Computed values

Stillinger-Weber (force field) run on Zn5CdS2SeTe3 in Cm finished: bulk modulus B = 74 GPa
PET-MAD-S 1.6 (machine-learned potential) run on Ca4Mg3 in R-3 finished: bulk modulus B = 23 GPa